{"formula": "FeCo3Ni8", "sg": "P-31m", "case": "(10-10) face, 7.4-Å-thick slab", "xc": "HSE06", "remark": "doubtful: the cells may be in different spin or electronic states, so their differences needn't come from the stated change", "work function [eV]": 4.3}
{"formula": "CrIr2Rh", "sg": "Ama2", "case": "(010) face, 9.3-Å-thick slab", "xc": "PBEsol", "work function [eV]": 5.2}
{"formula": "TlCuF3", "sg": "I4/mcm", "case": "(100) surface, 11.9 Å film", "xc": "r2SCAN", "work function [eV]": 6.3}
{"formula": "V8Cr", "sg": "I4/mmm", "case": "(101) surface, 5.6 Å film", "xc": "r2SCAN", "work function [eV]": 3.8}
{"formula": "IrPtNi3Al5", "sg": "P4mm", "case": "(110) surface, 6.2 Å film", "xc": "HSE06", "remark": "doubtful: the k-mesh, or the interpolation on it, may be too coarse", "work function [eV]": 4.9}
{"formula": "AgCu2GaS4", "sg": "Pmn2_1", "case": "(010) face, 12.7-Å-thick slab", "xc": "HSE06", "work function [eV]": 5.9}
{"formula": "U2Ru2Sn", "sg": "P4/mbm", "case": "(100) surface, 11.2 Å film", "xc": "PBEsol", "work function [eV]": 3.4}
{"formula": "Nb2Se", "sg": "C2/m", "case": "(100) face, 20.8-Å-thick slab", "xc": "PBEsol", "work function [eV]": 4.0}
{"formula": "FrRbO4", "sg": "C2/m", "case": "(010) surface, 8.5 Å film", "xc": "r2SCAN+D3(BJ)-ATM", "work function [eV]": 3.7}
{"formula": "HfMoGe", "sg": "Pnma", "case": "(100) face, 13.9-Å-thick slab", "xc": "PBEsol", "work function [eV]": 3.4}
{"formula": "Sc2FeIn", "sg": "P4/mmm", "case": "(110) surface, 4.5 Å film", "xc": "PBEsol", "work function [eV]": 3.4}
{"formula": "TaRh6Pt5", "sg": "Cmmm", "case": "(010) face, 11.6-Å-thick slab", "xc": "r2SCAN+SOC", "work function [eV]": 5.2}
{"formula": "TaNiP", "sg": "Pnma", "case": "(010) face, 3.6-Å-thick slab", "xc": "PBEsol", "work function [eV]": 4.6}
{"formula": "TiSn2TaS8", "case": "neutral V_{S} center (next to 1 Sn and 2 Ta) in a sheet, simulation box of 36 atoms", "xc": "r2SCAN", "remark": "doubtful", "work function [eV]": 5.5}
{"formula": "Hf4TaN4", "sg": "I4/m", "case": "(001) surface, 6.8 Å film", "xc": "WC", "work function [eV]": 2.6}
{"formula": "TiRuAgAl", "sg": "I-4m2", "case": "(100) face, 7.5-Å-thick slab", "xc": "AM05", "work function [eV]": 3.9}
{"formula": "MgPtPdAl", "sg": "F-43m", "case": "(110) face, 17.4-Å-thick slab", "xc": "optB88-vdW", "work function [eV]": 4.3}
{"formula": "La3FeGa3Ge2", "sg": "P-62m", "case": "(10-10) face, 18.5-Å-thick slab", "xc": "r2SCAN", "work function [eV]": 2.8}
{"formula": "Au5Cu4", "case": "film with its surfaces parallel to the (001) planes, ≈7 Å thick, Au → Ag substitution at the outermost Au sites", "xc": "LDA", "work function [eV]": 4.4}
{"formula": "La3Rh2PtSn3", "sg": "P-62m", "case": "(10-10) face, 19.4-Å-thick slab", "xc": "r2SCAN+SOC", "work function [eV]": 2.7}
{"formula": "Sc2SbTe", "sg": "R3m", "case": "(11-20) face, 6.0-Å-thick slab", "xc": "rev-vdW-DF2", "work function [eV]": 4.1}
{"formula": "Y3Rh2In", "sg": "P4/mmm", "case": "(110) face, 9.5-Å-thick slab", "xc": "r2SCAN", "work function [eV]": 3.5}
{"formula": "Ti2TaZn", "sg": "P4/mmm", "case": "(110) face, 9.1-Å-thick slab", "xc": "r2SCAN", "remark": "doubtful: the cells may differ in a second way, such as a distortion that only some of them made, so their differences needn't come from the stated change", "work function [eV]": 4.4}
{"formula": "Y5RhPd4", "sg": "P4/mmm", "case": "(101) face, 13.5-Å-thick slab", "xc": "r2SCAN+rVV10", "work function [eV]": 3.5}